At the transition-state theory on rev-vdW-DF2 on r2SCAN+rVV10 geometries level, one HF molecule in organosilicate glass (SiCOH) with 25% of its bridges as Si-CH2-Si (Si32C16O48H32 model) (remark: not checked against measurements; the glass is a bond-switching model; may hold only below about 10^2 Pa; uncertain by an order of magnitude or more; a real film may be far more permeable) shows a log10 of the permeability in mol/(m s Pa) (dilute gas, 25 °C, median over 5 cells) of -14.4.
According to ωB97X-D3(BJ), gaseous Sr(OH)⁺ (singlet, cation of: hydroxostrontium) has a zero-point energy of 0.344 eV.
According to rev-vdW-DF2, Se adsorbed on free-standing single-layer 2H-MoTe2 has a most stable charge with Fermi level in mid gap of 0.00 e.
According to RPBE, 6-atom Ru cluster on the Ta(110) surface (lowest form found, unreacted with the surface) (remark: the same calculation in r2SCAN+rVV10 missed its lab check) has a binding energy per atom against isolated adatoms (positive if bound) of -0.15 eV, an energy to detach one atom as an isolated adatom of -0.13 eV, an energy per atom relative to the bulk metal of -0.28 eV, a binding energy per atom against free atoms (positive if bound) of 6.25 eV, an energy to split into adsorbed clusters of 4 and 2 atoms of -0.08 eV and an energy to split into adsorbed clusters of 3 and 3 atoms of -0.03 eV.
According to DD-PBE0 on HSE06 geometries, the complex formed by an In vacancy defect and substitutional Si on the Ga site in monoclinic InGaZnO4 (P2/m) (Ga and Zn ordered in rows, charge -1, spin 1/2, on the In site with 6 O at a mean 2.19 Å, about C1 symmetry, nucleus: Ga with 5 O at 1.87 to 2.15 Å, 4.79 Å from the atom with the most spin) has a net spin on the atom (in its Voronoi cell) of 0.000 electrons.
According to r2SCAN + a Boltzmann size-effect model, Cu3Au-type TiIr3 ((001) top surface, current in that plane and perpendicular to [100], single crystal with fully diffuse surfaces) (remark: not checked against measurements; its bulk resistivity comes from a calculation that missed its lab check) has a thin-film resistivity at 295 K (5 nm thick) of 22.3 μΩ cm, a thin-film resistivity at 295 K (10 nm thick) of 17.5 μΩ cm and a thin-film resistivity at 295 K (20 nm thick) of 14.9 μΩ cm.
According to r²SCAN, the Sc adatom on ScSi(001) (CrB prototype, Sc/Si termination) (ideal cut) (remark: not checked against measurements; may include the magnetism of the slab's underside; uses lower magnetic states in which it wasn't relaxed) has an effective formation energy (against the bulk, stoichiometric crystal at 300 °C) of 1.51 eV.
At the scalar-relativistic r2SCAN level, a pair of neutral K and Rh atoms in vacuum (lowest electronic state found) shows a highest occupied orbital energy (0.6 Å apart) of -3.54 eV, a highest occupied orbital energy (0.7 Å apart) of -3.53 eV, a highest occupied orbital energy (0.8 Å apart) of -4.65 eV, a highest occupied orbital energy (0.9 Å apart) of -5.41 eV, a highest occupied orbital energy (1 Å apart) of -5.93 eV and a highest occupied orbital energy (1.1 Å apart) of -6.21 eV.
At the HSE level, a regular Si-Si bond with added NH near the interface of nitrided SiO2 on Si(001) (1.2 Å into the Si from interface 1) (remark: one site in one model) shows a net spin moment (charge state -1) of 1 μB and a largest Hirshfeld spin of one atom, on Si (charge state -1) of 0.40 μB.
At the RPBE-D3(0) on r2SCAN+rVV10 geometries level, one He atom on free-standing graphene with a six-atom hole (one ring) whose 6 rim atoms are replaced by N (remark: r2SCAN+rVV10 missed its lab check on the few such cases measured) shows an adsorption energy (in its physisorption well, negative if bound) of -0.032 eV.
According to r2SCAN-D4//PBE0-D3(BJ), the gas-phase reaction cyclo[CH(CH(CH3)2)CH2CH2CH(CH3)CH2CH2] → cyclo[C(CH3)CH2CH2CH(CH(CH3)2)CH2CH] + H2 (remark: not checked against measurements) has a reaction enthalpy at 298 K of 104.1 kJ/mol.
At the LC-ωPBE-D3(BJ)/SMD//B3LYP-D4 level, H3O⁺-mediated Si–Ge bond hydrolysis in SiH2(GeH3)–GeH3 (SiGe cluster model) in aqueous solution (3 further explicit waters, etchant at 1 mol/L, direct path with no adduct) (remark: this method missed its lab check; probably too high, as the hydronium must stay beside the bond) shows a Gibbs energy of the reactant complex relative to the separated reactants (25 °C) of 34.0 kJ/mol, a Gibbs energy of the transition state relative to the separated reactants (Si-O forms, Si-Ge breaks and 2 H transfers, 25 °C) of 177.4 kJ/mol and a Gibbs energy of the product complex relative to the separated reactants (25 °C) of 0.3 kJ/mol.
At the DD-r2SCAN level, substitutional Zr on the Y site in C-type Y2O3 (in its lowest form at each charge) (remark: the supercell may bias an open shell's anisotropy; not checked against measurements) shows a lowest principal value of the elastic dipole (positive if it expands the crystal) (charge 0) of -7.0 eV, a middle principal value of the elastic dipole (positive if it expands the crystal) (charge 0) of -3.4 eV and a highest principal value of the elastic dipole (positive if it expands the crystal) (charge 0) of -3.4 eV.
At the r2SCAN-D4//ωB97X-D3(BJ) level, gaseous PbI4 (name: lead tetraiodide) (remark: not checked against measurements) shows a vertical ionization energy of 8.96 eV, an adiabatic ionization energy of 8.89 eV and an adiabatic electron affinity of 3.82 eV.
At the r2SCAN+rVV10 level, tetragonal (P42/nmc) ZrO2 with Ba on 6.25% of the cation sites and compensating vacancies on 3.12% of the O sites (clamped to the polar phase's (111) plane at -2% biaxial strain, in its own lowest orientation, one quasi-random Zr30Ba2O62 cell) (remark: the tetragonal cell is distorted, and is tetragonal only on average) shows an effective coordination number of Ba of 8.0, a mean bond length of Ba of 2.628 Å, an effective coordination number of Zr of 6.6, a mean bond length of Zr of 2.139 Å, an effective coordination number of O of 3.3 and a mean bond length of O of 2.144 Å.
At the PBEsol + Kubo-Greenwood level, atomic site-swapping disorder in orthorhombic YAl (Cmcm) (long-range order parameter 0.00, where 1 is ordered and 0 random, atoms at rest, averaged over directions) (remark: not checked against measurements; even the perfect host changes shape in PBEsol, so it may not keep this structure; the lattice partly rebuilt itself on relaxing; a cell changed shape, which a film might not allow) shows a residual resistivity of 193 μΩ cm.
According to r2SCAN+rVV10, the reaction [C6H5N]H* + Ti(NMe2)4 → [C6H5N]Ti(NMe2)3* + HNMe2 (Ti(NMe2)4 = tetrakis(dimethylamido)titanium) at a full inhibitor layer of aniline (bound by aniline + OH* → C6H6N* + H2O; 2.7 per nm²) on amorphous TiO2 with 4.1 OH per nm² (1.46 nm² cell) (remark: one patch of a glass that a learned potential made) has a Bader charge of the reacting H atom at the transition state of 0.46 e and a Bader charge of the reacting Ti atom at the transition state of 2.08 e.
According to harmonic transition-state theory on RPBE//rev-vdW-DF2, the reaction SiH2N(C(CH3)(NCH3))(CH3)* → SiHN(C(CH3)(NCH3))(CH3)* + H* on Ni(111) has a log10 of the forward rate constant in s⁻¹ (200 °C) of 8.4, a log10 of the forward rate constant in s⁻¹ (300 °C) of 9.1, a log10 of the forward rate constant in s⁻¹ (400 °C) of 9.6 and a log10 of the backward rate constant in s⁻¹ (300 °C, per site at unit coverages) of 6.7.
At the LAK level, trigonal Li7Pb2 (P-3m1) (r2SCAN structure) shows a mean Fermi velocity of 7.44 ×10⁵ m/s.
According to TASK on r2SCAN+rVV10 geometries, Se-site-doped 2H-MoSe2 (P63/mmc) with an atomic ratio P/(Se + P) of 1.56% (5.0×10²⁰ cm⁻³) (bulk layered crystal, periodic array of neutral dopants, at the undoped r2SCAN+rVV10 lattice, no spin-orbit coupling) (remark: the same calculation in HSE06 missed its lab check; the sampled k-points may miss some valleys) has an optical effective mass (undoped host with as many holes in jellium) of 0.950 m_e and a unscreened plasma energy (undoped host with as many holes in jellium) of 0.856 eV.
According to PBE0-D3(BJ)//ωB97X-D3(BJ), the gas-phase ion-pair process e⁻ + MgCl(NH2) → MgCl⁺ + NH2⁻ + e⁻ (remark: not checked against measurements) has a thermochemical threshold energy at 0 K of 10.62 eV.
At the transition-state theory on rev-vdW-DF2//r2SCAN+rVV10 level, the reaction PH2(tBu) → PH2* + tBu* (opening one of the surface's Si-Si bonds; PH2(tBu) = (tert-butyl)phosphine) on H-terminated Si(100)-(2×1), one H per surface dimer atom (1.18 nm² cell, gas at 10 Pa) (remark: this method missed its lab check on sticking probabilities; with estimated vibrations) shows a log10 of the rate constant of the reaction from the adsorbed state in s⁻¹ (250 °C) of -7.5.
According to HSE, YZn5 (P6/mmm) (r2SCAN structure) has a ballistic conductance per area (across the (0001) plane) of 0.497 ×10¹⁵ S/m², a ballistic conductance per area (across the (10-10) plane) of 0.490 ×10¹⁵ S/m², a ballistic conductance per area (across the (11-20) plane) of 0.511 ×10¹⁵ S/m² and a ballistic conductance per area (across the (10-11) plane) of 0.554 ×10¹⁵ S/m².
At the transition-state theory on HSE06-D3(BJ)//r2SCAN+rVV10 with a CCSD(T) cluster correction level, the reaction O-H* + SiH2I2 → O-SiHI2* + H2 (first ligand exchange) on hydroxylated α-cristobalite SiO2(101) (single silanols, 4.9 OH/nm²) (1.63 nm² cell) (remark: r2SCAN+rVV10 missed its lab check on barriers) shows a log10 of the rate constant of crossing the barrier in s⁻¹ (from the adsorbed state, 300 °C) of -2.5 and a log10 of the rate constant of crossing the barrier in s⁻¹ (from the adsorbed state, 400 °C) of -0.4.
According to r²SCAN, orthorhombic MoPt2 (Immm) (remark: not checked against measurements; the lattice has imaginary phonons at 295 K in one or more functionals) has a product ρλ of resistivity and mean free path (constant mean free path, along a) of 5.05 ×10⁻¹⁶ Ω m², a product ρλ of resistivity and mean free path (constant mean free path, along b) of 10.7 ×10⁻¹⁶ Ω m², a product ρλ of resistivity and mean free path (constant mean free path, along c) of 15.1 ×10⁻¹⁶ Ω m² and a product ρλ of resistivity and mean free path (constant mean free path, averaged over directions) of 8.40 ×10⁻¹⁶ Ω m².
According to transition-state theory on r2SCAN+rVV10 (no better than guessing on published processes), the initial uptake of (cyclopentadienyl)tris(dimethylamido)hafnium after the inhibitor iodoethane (100 Pa; a layer with a one-molecule gap in each cell wherever it stays) on bare W(110) versus amorphous SiO2 with 4.1 OH per nm² (precursor at 10 Pa) (remark: this method missed its lab check on sticking probabilities; first steps on ideal surfaces, not a film's selectivity; one patch of a glass that a learned potential made; the slab has a lower form; this approach missed its lab check on selectivity; uptake on W(110) is rough) has a log10 of the uptake rate on W(110) over that on SiO2 (150 °C) of -1.6, a log10 of the uptake rate on W(110) over that on SiO2 (250 °C) of -3.4 and a log10 of the uptake rate on W(110) over that on SiO2 (350 °C) of -4.6.
According to DD-RSH-CAM, a Cr interstitial in anosovite-type Ta3N5 (remark: a lower state may be missing; less sure for a partly filled d or f shell; this method missed its lab check) has a transition level above valence band (+3/+2) of 0.75 eV and a transition level below conduction band (+3/+2) of 1.55 eV.
At the PBEsol ΔSCF on r2SCAN+rVV10 geometries level, a Si atom (bonded to 3 H and N, and to N of the surface) of intact adsorbed trisilylamine on clean (100)-oriented TiN surface (coverage 0.86 per nm²) (remark: its lab check passed, but had no case like this; at best metastable, as a reacted form is lower) shows a core-level Si 2p3/2 binding energy (from the Fermi level, calibrated to one measured line) of 101.62 eV.
According to HSE06 on r2SCAN geometries, an O atom (bonded to 2 In, 1 Ga and 1 Zn; to 2 In and 1 Ga without the defect; 3.16 Å from the defect) at an O vacancy (charge 0; the missing O was bonded to 2 In, 1 Ga and 1 Zn; nearest metals Zn at 1.7 Å, Ga at 1.7 Å, In at 2.6 Å, In at 3.0 Å and In at 3.7 Å) in a-InGaZnO (In:Ga:Zn = 3:2:1) (remark: such values missed their lab check; a learned potential made the glass) has a quadrupole coupling C_Q of ¹⁷O of 4.46 MHz.
According to r²SCAN, interstitial O in amorphous In-Ga oxide (In:Ga = 2:1) (charge -2, as an oxide ion, with O bonded to Ga at 2.00 Å, In at 2.16 Å, In at 2.16 Å, In at 2.26 Å) (remark: a learned potential made the glass) has a highest harmonic wavenumber of the defect's atoms, with the host held of 540 cm-1 and a Bader charge of that O of -1.31 e.
At the scalar-relativistic r2SCAN level, a pair of neutral Li and W atoms in vacuum (lowest electronic state found, spin-unrestricted) shows a net number of unpaired spins (1.5 Å apart) of 1, a net number of unpaired spins (1.6 Å apart) of 5, a net number of unpaired spins (1.8 Å apart) of 5, a net number of unpaired spins (2 Å apart) of 5 and a net number of unpaired spins (2.2 Å apart) of 5.
At the ωB97M-V//ωB97X-D3(BJ) level, the gas-phase dissociative ionization e⁻ + TaF3Cl2 → TaF2Cl2⁺ + F + 2 e⁻ (remark: not checked against measurements) shows a thermochemical threshold energy at 0 K of 13.10 eV.